DFT results

When rhombohedral Hf₂CSn [R3m, #160] is calculated with r²SCAN+D3(BJ)-ATM, the electronic density of states near the Fermi level (within about 0.4 eV) is 0.311 states/eV per atom.
We ran TASK on a neutral Si vacancy defect (site 2 of 3) in orthorhombic Y₂Ir₃AuSi₄ [C222, #21] (40 atoms/cell) and found that its electronic density of states near the Fermi level (within about 0.4 eV) is 0.471 states/eV per atom.
When monoclinic Ba₂AlTe₄ [P2₁/m, #11] is calculated with MS2 (remark: doubtful: the k-points may have missed a band edge, or a crossing of bands), the electronic density of states near the Fermi level (within about 0.4 eV) is 0.033 states/eV per atom.
We ran r²SCAN on a Sb-on-Nb substitution (7-fold site) in tetragonal Nb₅Te₄ [I4/m, #87] (1/15 substitution) and found that its electronic density of states near the Fermi level (within about 0.4 eV) is 0.579 states/eV per atom.
When monoclinic VPt₃ [P2₁/m, #11] is calculated with HSE, the electronic density of states near the Fermi level (within about 0.4 eV) is 0.523 states/eV per atom.
We ran HSE on a Ga-on-Al substitution in rhombohedral BaMgPdAl [R3m, #160] (1/8 substitution) and found that its electronic density of states near the Fermi level (within about 0.4 eV) is 0.574 states/eV per atom.
When orthorhombic MoWCrPdN [Pmmm, #47] is calculated with GGA-PBEsol, the electronic density of states near the Fermi level (within about 0.4 eV) is 0.943 states/eV per atom and the ΔE_mix vs. P4/mmm Mo₂CrPdN and P4/mmm W₂CrPdN is -3.912 meV per atom.
We ran HSE on Ga substituting for Ge (site 2 of 7) in Sn3Ge7Si6 [Cm] (1 in 14) and found that its electronic density of states near the Fermi level (within about 0.4 eV) is 0.082 states/eV per atom.
We ran AM05 on Mg2Ru2P [C2/m] and found that its electronic density of states near the Fermi level (within about 0.4 eV) is 0.378 states/eV per atom.
We ran GGA-PBEsol on a neutral Fe vacancy defect (site 1 of 4) in cubic Fe₁₅Co [Pm3̄m, #221] (32 atoms/cell) and found that its electronic density of states near the Fermi level (within about 0.4 eV) is 0.961 states/eV per atom, its spin polarisation of the electronic states near the Fermi level is 25.99 %, its net spin magnetization integrated over the cell is 66.42 μB and its max. atomic spin moment ms is 2.354 μB.
When neutral B at an interstitial site in rhombohedral Y₈GaSb₃Te₄ [R3̄m, #166] (32 atoms/cell) is calculated with DFT-LDA, the electronic density of states near the Fermi level (within about 0.4 eV) is 0.342 states/eV per atom.
We ran vdW-DF-cx on a neutral Sr vacancy defect in orthorhombic SrTcO₃ [Imma, #74] (30 atoms/cell) and found that its electronic density of states near the Fermi level (within about 0.4 eV) is 0.615 states/eV per atom.
When a Pt-on-Ag substitution (14-fold site) in tetragonal La₄PdAg₃ [P4/mmm, #123] (1/12 substitution) is calculated with SG4, the electronic density of states near the Fermi level (within about 0.4 eV) is 0.986 states/eV per atom.
When a Li-on-Mg substitution in orthorhombic Mg₂LaPt [Cmcm, #63] (1/12 substitution) is calculated with N12, the electronic density of states near the Fermi level (within about 0.4 eV) is 0.600 states/eV per atom.
When Ca4IrCu [C2/c] is calculated with mBEEF, the electronic density of states near the Fermi level (within about 0.4 eV) is 0.520 states/eV per atom.
When a neutral Si vacancy defect in tetragonal PdNi₂Si₂ [P4/mbm, #127] (30 atoms/cell) is calculated with r²SCAN, the electronic density of states near the Fermi level (within about 0.4 eV) is 0.293 states/eV per atom.
We ran GGA-PBEsol on orthorhombic NbFeIrNi [Pmmm, #47] and found that its electronic density of states near the Fermi level (within about 0.4 eV) is 0.661 states/eV per atom, its spin polarisation of the electronic states near the Fermi level is -36.35 % and its max. atomic spin moment ms is 1.772 μB.
We ran r²SCAN on a neutral O vacancy (site 2 of 6) in CuGaSn3O8 [Cm] (26-atom cell) and found that its electronic density of states near the Fermi level (within about 0.4 eV) is 0.066 states/eV per atom.
We ran r²SCAN+SOC on a Zn-on-Ga substitution in rhombohedral In₃GaP₂Sb₂ [R3m, #160] (1/4 substitution) and found that its electronic density of states near the Fermi level (within about 0.4 eV) is 0.116 states/eV per atom.
We ran optB86b-vdW on a Zr-on-Mo substitution in monoclinic molybdenum monoboride (MoB) [C2/c, #15] (1/14 substitution) and found that its electronic density of states near the Fermi level (within about 0.4 eV) is 0.430 states/eV per atom.
We ran SOGGA on Bi substituting for Sb in TiMn2Sb [Fm-3m] (1 in 8) and found that its electronic density of states near the Fermi level (within about 0.4 eV) is 0.812 states/eV per atom, its spin polarisation of the electronic states near the Fermi level is -50.05 %, its net spin magnetization integrated over the cell is 7.503 μB and its max. atomic spin moment ms is 0.630 μB.
We ran rVV10 on a Ta-on-Sn substitution in triclinic HfSnPt₂Se₈ [P1̄, #2] (1/4 substitution) and found that its electronic density of states near the Fermi level (within about 0.4 eV) is 0.236 states/eV per atom.
When tetragonal Ru₅Ni₂Al₇ [P4/mmm, #123] is calculated with r²SCAN, the electronic density of states near the Fermi level (within about 0.4 eV) is 0.537 states/eV per atom.
When a Cd-on-Cu substitution in tetragonal Zr₂CuS₄ [I4₁/amd, #141] (1/4 substitution) is calculated with HSE, the electronic density of states near the Fermi level (within about 0.4 eV) is 0.315 states/eV per atom.
We ran r²SCAN on a F-on-N substitution (site 1 of 3) in tetragonal Hf₆VCN₆ [I4/mmm, #139] (F doping level: 16.7%) and found that its electronic density of states near the Fermi level (within about 0.4 eV) is 0.335 states/eV per atom.
When a neutral Ca vacancy (site 2 of 4) in Ca6RhPt [Amm2] (24-atom cell) is calculated with HISS, the electronic density of states near the Fermi level (within about 0.4 eV) is 0.468 states/eV per atom.
When a Cu-on-Au substitution in tetragonal WPt₆Au [P4/mmm, #123] (1/4 substitution) is calculated with GGA-PBEsol, the electronic density of states near the Fermi level (within about 0.4 eV) is 0.738 states/eV per atom.
When a Pt-on-Co substitution in monoclinic CoNi₃Al₄ [C2/m, #12] (1/4 substitution) is calculated with HSE, the electronic density of states near the Fermi level (within about 0.4 eV) is 0.239 states/eV per atom, the spin polarisation of the electronic states near the Fermi level is -3.65 %, the net spin magnetization integrated over the cell is 6.226 μB and the max. atomic spin moment ms is 1.509 μB.
When monoclinic MnFePt₂Ni₈ [C2/m, #12] is calculated with HSE, the electronic density of states near the Fermi level (within about 0.4 eV) is 0.237 states/eV per atom, the spin polarisation of the electronic states near the Fermi level is -15.19 %, the max. atomic spin moment ms is 4.144 μB and the ΔE_mix vs. Cmmm MnPtNi₄ and Cmmm FePtNi₄ is -11.07 meV per atom.
When a Mo-on-Hf substitution (site 4 of 4) in rhombohedral Hf₄Ti₃CN₆ [R3m, #160] (Mo doping level: 8.33%) is calculated with r²SCAN, the electronic density of states near the Fermi level (within about 0.4 eV) is 0.340 states/eV per atom.
When hexagonal Ti₄AlSiC₂ [P6̄m2, #187] is calculated with HSE, the electronic density of states near the Fermi level (within about 0.4 eV) is 0.302 states/eV per atom.
When a Ti-on-Hf substitution in tetragonal Co₂HfSi₂ [I4/mmm, #139] (1/5 substitution) is calculated with GGA-PBEsol, the electronic density of states near the Fermi level (within about 0.4 eV) is 0.564 states/eV per atom.